We ran GGA-PBEsol on B-doped wurtzite GaN with B on 8.33% of cation sites ((0001) epitaxial film, +3% biaxial strain, alloy modeled by one Ga$_{44}$B$_4$N$_{48}$ SQS) (remark: not checked against measurements) and found that its piezoelectrically stiffened longitudinal sound velocity along the c axis is 7.83 km/s.